Simulation summary

With PBEsol on HSE06 geometries, we obtain for the mean line of the regular Al atoms inside the amorphous Al2O3 in a stack of Al₂O₃ on Si(001) with an interfacial SiO₂ layer (remark: one small model of the interface; the frozen core made Al's shifts 12% off in test molecules) a 1σ site-to-site variation in initial-state ΔBE(Al 2p) of 0.37 eV.

Calculations on the mean line of the regular Al atoms inside the amorphous Al2O3 in a stack of a-HfO₂/a-Al₂O₃ stack with PBEsol on HSE06 geometries (remark: one small model of the interface; the frozen core made Al's shifts 12% off in test molecules) yield a 1σ site-to-site variation in initial-state ΔBE(Al 2p) of 0.25 eV.

With PBEsol on HSE06 geometries, we obtain for the mean line of the regular Al atoms inside the amorphous Al2O3 in a stack of a-Al₂O₃/a-In₃GaZn₂O₈ stack (remark: one small model of the interface; the frozen core made Al's shifts 12% off in test molecules) a 1σ site-to-site variation in initial-state ΔBE(Al 2p) of 0.36 eV.